Calculated properties

## La3Zn2Ga in Cmmm
r²SCAN results
per-atom electron population of the occupied La(5d) states: 2.5
DOS-weighted average of E − EF over occupied La 5d states: -1.61 eV
per-atom electron population of the occupied La(4f) states: 0.2
DOS-weighted average of E − EF over occupied La 4f states: -0.92 eV
per-atom electron population of the occupied Zn(3d) states: 9.9
DOS-weighted average of E − EF over occupied Zn 3d states: -7.17 eV

## TiRhSr2O6 in Fm-3m
r²SCAN results
per-atom electron population of the occupied Rh(4d) states: 6.9
DOS-weighted average of E − EF over occupied Rh 4d states: -3.72 eV
per-atom electron population of the occupied Ti(3d) states: 2.1
DOS-weighted average of E − EF over occupied Ti 3d states: -4.29 eV
per-atom electron population of the occupied O(2p) states: 5.0
DOS-weighted average of E − EF over occupied O 2p states: -3.40 eV

## Rh3Ge2 in P-3m1
r²SCAN results
per-atom electron population of the occupied Rh(4d) states: 8.4
DOS-weighted average of E − EF over occupied Rh 4d states: -2.77 eV
per-atom electron population of the occupied Ge(4s) states: 1.3
DOS-weighted average of E − EF over occupied Ge 4s states: -9.77 eV
per-atom electron population of the occupied Ge(4p) states: 2.6
DOS-weighted average of E − EF over occupied Ge 4p states: -4.47 eV

## MgCdSeS in P3m1
r2SCAN+rVV10 results
per-atom electron population of the occupied Cd(4d) states: 10
occupied Cd 4d band center relative to the valence band maximum: -7.33 eV
per-atom electron population of the occupied Se(4p) states: 5.4
occupied Se 4p band center relative to the valence band maximum: -1.48 eV
per-atom electron population of the occupied S(3p) states: 5.3
occupied S 3p band center relative to the valence band maximum: -1.80 eV